First-principles data

Ga1 S9 Sb1 Y4 (Aea2, No. 41) by r²SCAN -> nearest-neighbour bond length d(Ga–S) 2.27 angstrom, nearest-neighbour bond length d(Sb–S) 2.45 angstrom, nearest-neighbour bond length d(Y–S) 2.68 angstrom
La4 Si3 Zn1 (Pmm2, No. 25) by r²SCAN -> La 5d partial density of states at the Fermi level per eV per La atom 0.68, La 4f partial density of states at the Fermi level per eV per La atom 0.071, Zn 3d partial density of states at the Fermi level per eV per Zn atom 0.011, Si 3p partial density of states at the Fermi level per eV per Si atom 0.16
C1 Nb1 Ti2 (C2/m, No. 12) by r²SCAN -> electronic DOS at the Fermi energy 0.82 per eV per atom
Ag1 Zr3 (Imm2, No. 44) by r²SCAN -> zz component of the Ag electric-field-gradient tensor in its principal axis system 7.08 ×10²¹ V/m², η of the EFG at Ag 0.49
Ge1 Ru5 Si2 Zr2 (P4/mbm, No. 127) by r²SCAN -> average atomic basin volume of zirconium from Bader analysis 13.2 Å^3, average atomic basin volume of ruthenium from Bader analysis 17.9 Å^3, average atomic basin volume of germanium from Bader analysis 14.0 Å^3, average atomic basin volume of silicon from Bader analysis 9.8 Å^3
CaIr2 (P63/mmc) by r²SCAN -> stiffness coefficient c11 313 GPa, stiffness coefficient c12 142 GPa, stiffness coefficient c13 111 GPa, stiffness coefficient c33 309 GPa, stiffness coefficient c44 63.6 GPa
Ba1 Cr1 Cu1 F7 (Cc, No. 9) by r2SCAN+U -> dE_g/dP 5.2 meV/GPa, calculated volume deformation potential of the band gap a_V -0.36 eV, calculated volume deformation potential of the minimum direct band gap -0.34 eV, relative change in magnetic moment per unit volumetric strain, (dM/M)/(dV/V) 0.02, B 68.2 GPa
CoNiAs2 (P-3m1) by r²SCAN -> electronic DOS at the Fermi energy 0.57 per eV per atom